Formula	Space group	Case	Theory	Remark	Result
monoclinic CaZn2PBr3	Pm	-	r2SCAN	-	formation energy -1.2 eV per atom
monoclinic SrLi2GeS2Se2	C2	biaxially strained by -1% in the (001) plane	rev-vdW-DF2	-	energy relative to the unstrained cell 1.217 meV/atom; mean in-plane stress, positive in tension -0.842 GPa
tetragonal Cs2AuBr (cesium gold bromide)	P4/mmm	-	WC	-	calculated smallest direct gap 2.738 eV
orthorhombic HfWSi (hafnium tungsten silicide)	Fmmm	-	vdW-DF3-opt2	-	density of states within about 0.2 eV of the Fermi level 0.658 states/eV per atom
tetragonal BeAg2PbSe4 (beryllium silver lead selenide)	I-4	-	HSE06	-	calculated band gap 0.7 eV
ZrGaAl	Pmma	-	PBEsol	doubtful: it relaxed to a cell whose proportions differ from the given one's by over 8%	volume 17 Å³ per atom
MgHfIr2	Fm-3m	-	HSE06	-	volume 16 Å³ per atom
3R-MoS2	R3m	shear strain of +3.6% between the [1-100] and [0001] directions	RS-DDH	-	calculated smallest direct gap 2.208 eV
trigonal In4P3As	P3m1	-	HSE06	-	electron effective mass 0.07 electron masses
rhombohedral CaAgSeCl	R-3m	-	LDA (VWN)	-	hole mass (harmonic mean over directions) 0.654 m_e
chalcopyrite ZnSiN2	-	(110) plane strained biaxially by +3%, remaining dimensions unchanged	r2SCAN	-	lowest optical phonon at the zone centre (negative if imaginary) 168.5 cm⁻¹
trigonal MgCd2P2 (magnesium cadmium phosphide)	P-3m1	-	r2SCAN	-	volume 21 Å³ per atom
tetragonal SrCaWMoO8	I-4	-	PET-OMat-S (machine-learned potential)	-	elastic constant C44 26.32 GPa; Poisson's ratio (Hill average) 0.314; longitudinal speed of sound in a polycrystal 4.528 km/s; transverse speed of sound in a polycrystal 2.358 km/s; elastic Debye temperature 323.1 K
tetragonal RbCd4P2As	P4/mmm	cell parameters taken from RbMg4P2As	HSE06	-	mean distance to the nearest neighbour 2.777 Å; mean distance from the Cd site to its 4 nearest neighbours 2.724 Å
cubic Cd-La-Au-Ga compound CdLaAuGa	F-43m	-	r2SCAN	without LO-TO splitting	highest zone-center phonon 144 cm⁻¹
tetragonal K2GeCl6	I4/m	shear strain of +3% between the [100] and [001] directions	r2SCAN	-	static dielectric constant 7